compound & symmetry & system & theory & result \\
\hline
tetragonal YRh$_2$Si$_2$ & I4/mmm & - & GGA-PBEsol & magnetic moment 0.0 μ_B/atom \\
cubic Pt$_2$ZrAl & Fm-3m & - & r2SCAN meta-GGA & average volume per atom 17 A^3/atom \\
K2BaO2 & P-4m2 & - & r²SCAN+rVV10 & density ρ 3.60 g/cm³; energy relative to competing phases 163 meV/atom; atomisation energy per atom 3.65 eV/atom \\
Y2Ni2O7 & Fd-3m & - & GGA-PBEsol & density ρ 5.79 g/cm³ \\
AuBe5-type ZrNi$_5$ & F-43m & - & GGA-PBE & largest site-resolved magnetic moment 0.28 μB; saturation magnetic polarisation J$_s$ 0.09 T; magnitude of the spin polarization at the Fermi level 28 %; energy by which FM order is favored over the best competing order 5 meV per magnetic atom \\
LiAlF4 & P21/c & - & r²SCAN, with faces that PET-OMat relaxed and DFT didn't & E$_f$ of a 5 nm particle (ML-relaxed slabs, no DFT relaxation) -3.617 eV/atom \\
CrIr & Pmma & no spin & r2SCAN meta-GGA & formation energy per atom -0.1 eV/atom \\
monoclinic TlBi(AsO$_4$)$_2$ & Pm & - & r²SCAN+rVV10 & density ρ 7.05 g/cm³; energy relative to competing phases 67 meV/atom; atomisation energy per atom 4.10 eV/atom \\
Cd2Br3 & P-3m1 & - & DD-RSH-CAM with spin-orbit coupling & computed bandgap energy 3.3 eV \\
monoclinic ScBe$_3$AlC$_3$ & P2$_1$/m & (10-1) surface plane, same orientation, cut at a different position & r2SCAN meta-GGA & surface energy σ 1.6 J m-2 \\
ZrN/HfO$_2$ (1.8 nm)/SiO$_2$ (0.7 nm) gate stack with 1 Zr in the cap plane, 3 N in the oxygen plane, 2 Hf and 2 Sc in the contact plane and 2 C in the second plane & - & - & our DFT code (LDA) & transistor threshold voltage V$_{TH}$ -0.181 V; effective WF 4.02 eV; interface separation work (W$_{sep}$) 7.67 J m-2 \\
GaSb, doped with 10^18.5 cm⁻³ Zn, grown at 700 °C with anion share 1 & - & - & VASP (PBEsol) & log10 p (cm^-3) 19.21; acceptor energy level 0.0105 eV; dopant supersaturation -1.02 eV \\
trigonal Bi$_2$CdO$_6$ & P-31m & - & HSE06 hybrid DFT & computed bandgap energy 1.4 eV \\
HfO2: polar orthorhombic HfO2 with 1 Sr and 2 H added, and 1 Hf and 1 O removed, in charge state +1, structure 6f47f4 & - & - & our DFT code (PBEsol) & E − E$_{start}$ -0.08 eV \\
Ti8N5 & P-4m2 & - & r2SCAN meta-GGA & magnetic moment 0.0 μ_B/atom \\
Si: the Si(001) surface with 3 O and 3 H added, structure 736c60 & - & - & our DFT code (PBEsol) & E − E$_{start}$ -2.10 eV \\